{"formula": "otherwise H-covered Si(001)-2×1, with its top layer of Ge", "case": "band of the scissor of BH2 bonded to two Ge (one mode per cell) at the reacting site after the step B2H6(g) → BH3* + BH3(g) (at the two atoms of one dimer (bare Ge and bare Ge)), supercell cross-section 2.4 nm²", "xc": "r²SCAN+rVV10", "remark": "not checked against measurements; this method's intensities are noisy on Si and Ge, and weak ones by twofold or more; the product may have lower forms", "IR intensity per cell with the field normal to the surface [km/mol]": 23}